Q: What does r²SCAN+rVV10 on rescaled r²SCAN geometries give for I migration by the interstitial mechanism in NiSi in Pnma (at rest I takes a site of Si and pushes that atom out) (remark: not checked against measurements; the lowest interstitial has a host atom off its site, which may take a high barrier to reach; the small cell strains the interstitial, raising its energy; the small cell strains the saddle, raising its energy)?
A: The E$_m$ along [010] (no ZPE) is 2.24 eV and the migration energy E$_m$ along [010] including r2SCAN ZPE is 2.22 eV.